Relaxed structures from a DFT study of these cases:
- the reaction Sr* + F* + Hdmae(g) → Sr(dmae)* + HF(g) (dmae = 2-dimethylaminoethoxide) at a top Sr atom (originally bonded to 7 F) on SrF2(111)
- the reaction Sr(dmae)* + F* → Sr vacancy + SrF(dmae)(g) (dmae = 2-dimethylaminoethoxide) at a top Sr atom (originally bonded to 7 F) on SrF2(111)
- the reaction Sr* + 2 F* → Sr vacancy + SrF2(g) at a top Sr atom (originally bonded to 7 F) on SrF2(111)
- the reaction Sr* + 2 F* + Hdmae(g) → Sr vacancy + SrF(dmae)(g) + HF(g) (dmae = 2-dimethylaminoethoxide) at a top Sr atom (originally bonded to 7 F) on SrF2(111)
- the etch reaction SrF2(s) + Hdmae(g) → SrF(dmae)(g) + HF(g) (dmae = 2-dimethylaminoethoxide) of bulk SrF2 (Fm-3m)
- a top Sr atom (originally bonded to 7 F) carrying 1 dmae (the surface has 1 F fewer; dmae = 2-dimethylaminoethoxide) on SrF2(111)

They can include metastable forms and reference structures, such as a clean host or a free molecule. Learned potentials proposed many of the starting structures, and made any amorphous part.

A slab (C4F53H10NOSr27), relaxed in r2SCAN+rVV10 with the first 18 atoms held:
96
Lattice="12.2258 0 0 6.1129 10.5879 0 0 0 27.5" pbc="T T F"
F 2.039 3.528 6.001
F 6.114 3.528 6.001
F 10.19 3.528 6
F 4.077 7.057 6.001
F 8.152 7.057 6.001
F 12.227 7.057 6.001
F 6.114 10.587 6.001
F 10.19 10.587 6
F 14.265 10.586 6.001
Sr 4.076 2.352 6.808
Sr 8.152 2.352 6.808
Sr 12.227 2.352 6.808
Sr 6.114 5.881 6.809
Sr 10.189 5.881 6.808
Sr 14.265 5.881 6.808
Sr 8.152 9.41 6.808
Sr 12.227 9.41 6.808
Sr 16.302 9.41 6.809
F 8.152 4.705 7.648
F 12.228 4.704 7.649
F 10.188 8.233 7.648
F 2.039 1.176 7.651
F 6.115 1.175 7.656
F 10.188 1.175 7.656
F 4.076 4.704 7.653
F 6.115 8.234 7.651
F 14.264 8.235 7.657
F 12.227 2.349 9.286
F 4.078 2.35 9.287
F 8.151 2.354 9.285
F 6.111 5.881 9.283
F 10.191 5.881 9.282
F 14.266 5.882 9.286
F 8.152 9.413 9.285
F 12.224 9.41 9.285
F 16.303 9.409 9.286
Sr 2.039 1.177 10.126
Sr 6.122 1.172 10.139
Sr 10.179 1.17 10.138
Sr 4.076 4.704 10.127
Sr 8.151 4.706 10.12
Sr 12.231 4.702 10.122
Sr 6.112 8.235 10.127
Sr 10.189 8.234 10.123
Sr 14.265 8.243 10.141
F 0 0.001 10.976
F 4.08 0.003 10.976
F 2.042 3.526 10.977
F 6.112 3.529 10.973
F 10.192 3.529 10.965
F 4.077 7.057 10.977
F 8.148 7.057 10.966
F 12.227 7.056 10.968
F 14.26 10.585 10.981
F 2.04 1.18 12.608
F 6.134 1.189 12.631
F 10.172 1.177 12.621
F 4.069 4.708 12.612
F 8.152 4.706 12.587
F 12.242 4.699 12.599
F 6.116 8.232 12.604
F 10.174 8.225 12.593
F 14.27 8.229 12.628
Sr 0.001 0.001 13.442
Sr 6.114 3.542 13.448
Sr 10.198 3.537 13.431
Sr 12.223 7.043 13.433
Sr 4.077 7.058 13.449
Sr 8.151 7.056 13.443
Sr 10.187 10.583 13.438
Sr 2.042 3.527 13.455
Sr 14.251 10.58 13.54
F 12.168 9.354 14.24
F 4.083 2.348 14.284
F 12.225 2.351 14.276
F 6.115 5.886 14.271
F 10.188 5.88 14.262
F 14.263 5.879 14.28
F 8.152 9.412 14.261
F 16.346 9.397 14.29
O 8.168 2.44 14.494
C 8.396 2.618 15.855
H 6.126 1.326 16.124
H 9.201 3.359 16.066
H 9.814 1.035 16.195
N 7.912 0.218 16.274
H 7.512 3.035 16.376
H 12.049 10.21 16.537
C 8.82 1.33 16.556
H 13.855 8.752 16.616
H 15.515 9.371 16.557
C 6.549 0.506 16.707
C 14.504 9.582 16.904
H 8.905 1.512 17.644
H 6.506 0.777 17.774
H 14.506 9.656 18.004

A slab (C4F53H10NOSr27), relaxed in r2SCAN+rVV10 with the first 18 atoms held:
96
Lattice="12.2258 0 0 6.1129 10.5879 0 0 0 27.5" pbc="T T F"
F 2.039 3.528 6.001
F 6.114 3.528 6.001
F 10.19 3.528 6
F 4.077 7.057 6.001
F 8.152 7.057 6.001
F 12.227 7.057 6.001
F 6.114 10.587 6.001
F 10.19 10.587 6
F 14.265 10.586 6.001
Sr 4.076 2.352 6.808
Sr 8.152 2.352 6.808
Sr 12.227 2.352 6.808
Sr 6.114 5.881 6.809
Sr 10.189 5.881 6.808
Sr 14.265 5.881 6.808
Sr 8.152 9.41 6.808
Sr 12.227 9.41 6.808
Sr 16.302 9.41 6.809
F 6.113 1.175 7.649
F 10.189 8.234 7.647
F 14.266 8.233 7.65
F 2.04 1.175 7.651
F 10.189 1.176 7.657
F 4.077 4.705 7.652
F 8.153 4.704 7.656
F 12.226 4.704 7.656
F 6.113 8.233 7.652
F 4.076 2.355 9.286
F 8.149 2.351 9.285
F 12.228 2.351 9.286
F 6.116 5.88 9.287
F 10.188 5.883 9.285
F 14.264 5.878 9.285
F 8.149 9.41 9.282
F 12.229 9.41 9.282
F 16.304 9.412 9.286
Sr 2.037 1.176 10.127
Sr 6.113 1.175 10.123
Sr 10.189 1.185 10.14
Sr 4.077 4.706 10.125
Sr 8.161 4.702 10.139
Sr 12.217 4.699 10.139
Sr 6.113 8.234 10.128
Sr 10.189 8.235 10.12
Sr 14.269 8.231 10.122
F 2.038 3.531 10.976
F 6.118 3.532 10.976
F 10.185 3.527 10.982
F 4.08 7.056 10.976
F 8.15 7.059 10.974
F 12.23 7.058 10.964
F 6.114 10.586 10.977
F 10.185 10.587 10.965
F 14.265 10.584 10.968
F 2.041 1.174 12.603
F 6.099 1.166 12.591
F 10.194 1.17 12.627
F 4.078 4.711 12.61
F 8.171 4.718 12.631
F 12.21 4.707 12.621
F 6.107 8.236 12.612
F 10.189 8.236 12.587
F 14.28 8.228 12.6
Sr 2.039 3.531 13.442
Sr 6.112 3.525 13.439
Sr 8.151 7.072 13.447
Sr 12.236 7.066 13.432
Sr 6.114 10.587 13.449
Sr 10.189 10.585 13.442
Sr 14.261 10.572 13.433
Sr 10.175 3.522 13.538
Sr 4.081 7.056 13.456
F 8.093 2.294 14.237
F 12.27 2.338 14.289
F 4.077 2.354 14.26
F 6.121 5.877 14.285
F 14.262 5.88 14.277
F 8.153 9.415 14.271
F 12.226 9.409 14.262
F 16.302 9.408 14.28
O 10.205 5.97 14.493
C 10.43 6.147 15.854
H 8.159 4.856 16.122
H 11.234 6.888 16.068
H 11.846 4.564 16.195
N 9.945 3.747 16.272
H 9.544 6.563 16.373
H 7.969 3.151 16.533
H 9.775 1.693 16.614
H 11.436 2.312 16.557
C 10.853 4.859 16.555
C 8.582 4.035 16.704
C 10.424 2.523 16.903
H 10.937 5.04 17.644
H 8.538 4.305 17.772
H 10.424 2.598 18.002

A slab (C4F53H10NOSr27), relaxed in r2SCAN+rVV10 with the first 18 atoms held:
96
Lattice="12.2258 0 0 6.1129 10.5879 0 0 0 27.5" pbc="T T F"
F 2.039 3.528 6.001
F 6.114 3.528 6.001
F 10.19 3.528 6
F 4.077 7.057 6.001
F 8.152 7.057 6.001
F 12.227 7.057 6.001
F 6.114 10.587 6.001
F 10.19 10.587 6
F 14.265 10.586 6.001
Sr 4.076 2.352 6.808
Sr 8.152 2.352 6.808
Sr 12.227 2.352 6.808
Sr 6.114 5.881 6.809
Sr 10.189 5.881 6.808
Sr 14.265 5.881 6.808
Sr 8.152 9.41 6.808
Sr 12.227 9.41 6.808
Sr 16.302 9.41 6.809
F 10.19 1.175 7.647
F 6.115 8.235 7.649
F 14.263 8.233 7.649
F 2.039 1.174 7.651
F 6.114 1.177 7.655
F 4.077 4.704 7.657
F 8.151 4.704 7.656
F 12.227 4.705 7.652
F 10.19 8.233 7.651
F 4.075 2.351 9.285
F 8.154 2.352 9.285
F 12.228 2.354 9.282
F 6.115 5.884 9.285
F 10.187 5.88 9.286
F 14.265 5.879 9.286
F 8.155 9.409 9.285
F 12.224 9.412 9.285
F 16.301 9.409 9.282
Sr 2.04 1.176 10.126
Sr 6.114 1.187 10.139
Sr 10.19 1.176 10.12
Sr 4.084 4.699 10.14
Sr 8.145 4.699 10.139
Sr 12.227 4.706 10.128
Sr 6.114 8.235 10.123
Sr 10.191 8.232 10.126
Sr 14.261 8.232 10.121
F 0.003 0.002 10.964
F 2.038 3.528 10.977
F 6.114 3.533 10.981
F 10.192 3.53 10.974
F 4.074 7.058 10.967
F 8.153 7.053 10.977
F 12.224 7.056 10.975
F 10.192 10.586 10.975
F 14.264 10.584 10.964
F 2.036 1.174 12.602
F 6.125 1.19 12.621
F 10.191 1.174 12.586
F 4.069 4.703 12.628
F 8.153 4.681 12.63
F 12.233 4.71 12.611
F 10.193 8.23 12.608
F 14.253 8.225 12.599
F 6.113 8.252 12.591
Sr 0 0.001 13.442
Sr 2.039 3.528 13.449
Sr 10.201 3.523 13.447
Sr 8.15 7.061 13.44
Sr 16.292 7.068 13.432
Sr 10.192 10.585 13.442
Sr 14.268 10.575 13.433
Sr 6.115 3.544 13.542
Sr 12.224 7.055 13.456
F 6.094 5.961 14.236
F 4.042 2.32 14.286
F 12.23 2.349 14.268
F 10.184 5.878 14.28
F 14.263 5.883 14.277
F 8.152 9.409 14.258
F 12.226 9.412 14.273
F 16.302 9.412 14.26
O 8.219 2.296 14.493
C 8.267 2.017 15.855
H 8.512 0.952 16.071
H 8.275 4.631 16.13
H 6.19 1.574 16.203
N 6.425 3.631 16.28
H 9.069 2.581 16.369
H 6.89 5.642 16.546
C 6.94 2.29 16.561
H 4.44 3.047 16.575
H 4.726 4.796 16.635
C 7.353 4.67 16.713
C 5.127 3.821 16.918
H 7.061 2.127 17.648
H 7.609 4.572 17.781
H 5.198 3.78 18.017

A slab (C4F53H10NOSr27), relaxed in r2SCAN+rVV10 with the first 18 atoms held:
96
Lattice="12.2258 0 0 6.1129 10.5879 0 0 0 27.5" pbc="T T F"
F 2.039 3.528 6.001
F 6.114 3.528 6.001
F 10.19 3.528 6
F 4.077 7.057 6.001
F 8.152 7.057 6.001
F 12.227 7.057 6.001
F 6.114 10.587 6.001
F 10.19 10.587 6
F 14.265 10.586 6.001
Sr 4.076 2.352 6.808
Sr 8.152 2.352 6.808
Sr 12.227 2.352 6.808
Sr 6.114 5.881 6.809
Sr 10.189 5.881 6.808
Sr 14.265 5.881 6.808
Sr 8.152 9.41 6.808
Sr 12.227 9.41 6.808
Sr 16.302 9.41 6.809
F 6.114 1.175 7.647
F 10.188 8.235 7.647
F 14.267 8.233 7.644
F 2.038 1.175 7.653
F 10.19 1.177 7.659
F 4.077 4.705 7.653
F 8.152 4.704 7.656
F 12.226 4.704 7.657
F 6.114 8.233 7.651
F 4.074 2.354 9.281
F 8.152 2.354 9.286
F 12.225 2.353 9.288
F 6.117 5.88 9.287
F 10.187 5.881 9.285
F 14.266 5.875 9.285
F 8.147 9.411 9.284
F 12.229 9.409 9.279
F 16.307 9.414 9.285
Sr 2.035 1.178 10.129
Sr 6.112 1.177 10.118
Sr 10.19 1.19 10.145
Sr 4.079 4.701 10.131
Sr 8.156 4.699 10.141
Sr 12.218 4.697 10.143
Sr 6.113 8.234 10.127
Sr 10.188 8.237 10.119
Sr 14.274 8.228 10.11
F 4.072 0.008 10.96
F 12.222 0.001 10.982
F 2.04 3.527 10.98
F 6.115 3.526 10.977
F 10.183 3.536 11.003
F 4.084 7.051 10.972
F 8.151 7.053 10.973
F 12.231 7.059 10.954
F 14.267 10.581 10.952
F 2.032 1.177 12.611
F 6.113 1.169 12.583
F 10.18 1.193 12.634
F 4.077 4.7 12.617
F 8.14 4.688 12.632
F 12.236 4.697 12.626
F 6.115 8.232 12.608
F 14.286 8.215 12.58
F 10.19 8.266 12.58
Sr 4.076 0.002 13.441
Sr 8.156 7.067 13.436
Sr 12.251 7.072 13.41
Sr 14.259 10.553 13.41
Sr 12.218 0.005 13.453
Sr 6.11 3.511 13.462
Sr 14.259 3.527 13.455
Sr 4.088 7.048 13.451
Sr 10.162 3.565 13.554
F 10.236 5.976 14.173
F 4.071 2.346 14.274
F 12.233 2.341 14.31
F 6.125 5.88 14.294
F 14.271 5.886 14.272
F 8.151 9.411 14.266
F 12.228 9.405 14.253
F 16.303 9.398 14.261
O 8.084 2.267 14.475
H 9.532 1.466 15.738
C 8.497 1.876 15.747
H 7.868 1.064 16.167
N 9.382 4.095 16.338
H 7.919 5.594 16.306
H 9.595 6.17 16.446
H 11.401 4.619 16.491
H 11.088 2.884 16.584
C 8.452 3.034 16.732
H 7.438 3.444 16.707
C 8.893 5.401 16.764
C 10.715 3.864 16.883
H 8.644 2.692 17.764
H 8.774 5.458 17.859
H 10.726 3.924 17.984

A molecule (C4FH10NOSr), relaxed in r2SCAN+rVV10:
18
C4FH10NOSr
Sr -2.434 0.14 0.925
F -1.857 0.535 2.949
O -1.868 1.236 -0.928
C -0.644 1.178 -1.55
C 0.091 -0.127 -1.217
N 0.061 -0.419 0.231
C 0.64 -1.73 0.504
C 0.777 0.605 0.997
H -0.721 1.218 -2.652
H 0.007 2.032 -1.277
H 1.133 -0.103 -1.583
H -0.419 -0.958 -1.717
H 1.7 -1.779 0.209
H 0.101 -2.499 -0.052
H 0.573 -1.947 1.572
H 0.698 0.383 2.06
H 1.836 0.653 0.705
H 0.326 1.582 0.822
